| Compound | Space group | System | Functional | Remark | Specific surface energy [J m⁻²] |
|---|---|---|---|---|---|
| (10-10)-oriented trigonal lead aluminum zirconium oxide PbAl₂ZrO₆ surface | P-3m1 | thickness t = 9.0 Å | r²SCAN | - | 0.16 |
| ZrAg2 | I4/mmm | (100) surface, 8.8 Å film | HSE | doubtful: it includes the strain energy of another functional's geometry | 1.62 |
| Ba2EuReO6 | Fm-3m | (110) surface, 6.0 Å film | GGA-PBEsol | not the ground state | 0.91 |
| tetragonal AgInSn₂ intermetallic | P4/mmm | (110) face, thickness t = 4.7 Å | MS-B86bl | doubtful: it includes the strain energy of another functional's geometry | 0.45 |
| NiCu5 | Amm2 | (010) surface, 5.0 Å film | r²SCAN+rVV10 | doubtful: it includes the strain energy of another functional's geometry | 2.24 |
| Ta8Ag | I4/mmm | (110) surface, 13.6 Å film | r²SCAN | - | 2.93 |
| NaAgF2 | R-3m | (100) surface, 13.6 Å film | GGA-PBEsol | - | 0.20 |
| (001)-oriented monoclinic iridium indium oxide IrInO₄ surface | P2/c | thickness t = 10.6 Å | HISS+SOC | doubtful: it includes the strain energy of another functional's geometry | 1.49 |
| hexagonal Y₃Ni₂AuIn₃ intermetallic | P-62m | (10-10) face, thickness t = 13.0 Å | r²SCAN | - | 1.42 |
| (100)-oriented tetragonal cadmium tin telluride CdSn₄Te₅ surface | I4/m | thickness t = 19.7 Å | MS1 | doubtful: it includes the strain energy of another functional's geometry | 0.24 |
| (110)-oriented monoclinic magnesium gold bismuth telluride MgAuBiTe₃ surface | P2₁/m | thickness t = 7.8 Å | HSE | doubtful: it includes the strain energy of another functional's geometry | 0.04 |
| CeSi2 | I41/amd | (110) surface, 8.6 Å film | r²SCAN+SOC | doubtful: it includes the strain energy of another functional's geometry | 1.00 |